Calculated properties

Mg$_2$Zn$_3$SSe$_4$ (Imm2), (100) facet, 8.0 Å film by HISS => theoretical direct gap E$_g$,dir 3.641 eV